Computed values

A surface O atom (bonded to 2 Al, and to Al of the adsorbate; 0.1 Å below the adsorbate-free surface's top heavy atom) beside the adsorbed product of the step O-H* + Al(OiPr)3 → O-Al(OiPr)2* + iPrOH on hydroxylated α-Al2O3 (0001) facet with bridge-bonded OH at a surface concentration of 15.3/nm² (coverage = 0.73/nm2) was studied in r²SCAN on r²SCAN+rVV10 geometries (remark: the product may have lower forms), where its Bader charge of O (ground state) equals -1.65 e and its Bader charge of O (with the core hole, counting its charge) equals -0.92 e.

an As vacancy with added NH near the interface of Al2O3 on cation-terminated In0.5Ga0.5As(001) (2.0 Å below interface 1 on the In0.5Ga0.5As side, top Al2O3/cation-terminated In0.5Ga0.5As(001) interface) was studied in TASK (remark: one site in one model; shallow levels aren't counted), where its stable charge across the gap of In0.5Ga0.5As equals 1 e.

Within r²SCAN+rVV10, GaN(10-10) with one F on each top Ga and one H on each top N, after 4.1 N per nm² are each replaced by 3 F (periodic surface cell, 0.99 nm² in area) (remark: from a provisional projection) is found to have a mean ICOHP of the intact back bonds to N before the modification (surface Ga bonded to 2 F of the added atoms) of -5.61 eV and a mean ICOHP of the intact back bonds to N after the modification (surface Ga bonded to 2 F of the added atoms) of -5.80 eV.

an interstitial H2 molecule in amorphous InGaZnO4 was studied in HSE06 (relaxed in HSE06) (remark: a learned potential made the glass; not checked against measurements), where its standard deviation over sites beside voids of the lowest single-hop barrier (charge 0, H2 moves to another place) equals 0.33 eV.

Within binary-encounter-Bethe (BEB) theory on G0W0 levels//ωB97X-D3(BJ), gaseous MoS3 (name: molybdenum trisulfide) (remark: not checked against measurements) is found to have a total electron-impact ionization cross section at 10 eV of 0.331 Å², a total electron-impact ionization cross section at 12 eV of 1.80 Å², a total electron-impact ionization cross section at 15 eV of 5.11 Å², a total electron-impact ionization cross section at 20 eV of 9.32 Å², a total electron-impact ionization cross section at 30 eV of 14.4 Å² and a total electron-impact ionization cross section at 50 eV of 17.4 Å².

Within r²SCAN, S substituting for Si at the (211) twin boundary in C11b MoSi2 (substituting for Si 2.5 Å from the boundary plane, one solute atom per 0.85 nm²) (remark: not checked against measurements) is found to have a segregation energy from a substitutional site in bulk MoSi2 (negative if bound) of -0.22 eV.

Within GGA-PBEsol, polar orthorhombic Hf0.5Zr0.5O2 (space group 29) with cation-site Ba at 3.12% and compensating O vacancies on 1.56% of the O sublattice ((001) film, in-plane biaxial strain -1%, a single quasi-random Zr16Hf15BaO63 configuration, best (lowest) unconstrained path found for reversing P in 32 f.u.) (remark: not checked against measurements) is found to have a switching barrier of 30.9 meV per formula unit.

Within r²SCAN with semicore states, an O atom (bonded to 3 Ga at 1.85 to 2.02 Å) in Ga2O3 (amorphous) (quenched structure 5, no defects) (remark: such values missed their lab check; a learned potential made the glass) is found to have a quadrupole coupling C_Q of ¹⁷O of 6.07 MHz.